First-principles data

transition-state theory on r2SCAN+rVV10 with PBEsol's prefactor run on a single Ru adatom at a B step (with a triangular microfacet), with Si in every third site of its edge, of Ru(0001) (remark: this method missed its lab check on barriers; functionals disagree on its spin; the slab's magnetism may be an artefact; the added element's arrangement is assumed) finished: rate per path of descending the step by a hop (25 °C) = 0.17 s⁻¹, rate per path of descending the step by a hop (100 °C) = 74 s⁻¹, rate per path of descending the step by a hop (250 °C) = 73000 s⁻¹, rate per path of descending the step by a hop (400 °C) = 3.3e+06 s⁻¹